Simulation summary

According to PET-OMAD-S (machine-learned potential), InY2LaN [No. 123] has a ΘD (elastic) of 315.9 K.
At the PET-OMat-S (machine-learned potential) level, IrCo3Ba2As4 [No. 21] (remark: doubtful: the cell and its end members may not have kept one structure) shows a mixing enthalpy with respect to I4/mmm BaIr2As2 and I4/mmm BaCo2As2 of 1.698 meV/atom.
According to GGA-PBEsol, Ba2CN2O [No. 166] has a K0 of 63 GPa.
At the DFT-LDA level, SnGaMn [No. 107] shows a density of electronic states g(E) within roughly 0.4 eV on either side of the Fermi level of 0.768 states/eV per atom and a maximum atom-resolved spin moment of 2.936 μB.
According to BEEF-vdW, Hg3STe2 [No. 44] (on the lattice of Cd3STe2) (remark: without LO-TO splitting) has a highest Γ-point phonon frequency of 224 1/cm.
At the r2SCAN meta-GGA level, Zr8Pt2AgAu [I4/mmm] (-1.6% biaxial strain in the (100) plane) shows a c of 21.86 angstrom, a density of 9.705 g/cm³, a mean distance to the closest neighbouring atom of 2.896 angstrom, a shortest Au–X distance (X in the first shell) of 2.948 angstrom, a distance from Au to its farthest first-shell neighbor of 3.341 angstrom and an ε⊥ (normal to the (100) plane) of 1.781 %.
According to PBEsol+U, Zn3HgSTe3 [No. 156] (+2.4% biaxial strain in the (10-10) plane) has a strain energy per atom of 7.818 meV/atom and a mean in-plane stress (negative in compression) of 1.998 GPa.
At the rSCAN level, HfAg2Cs2Se2S2 [No. 5] shows an effective mass of electrons of 0.36 mₑ.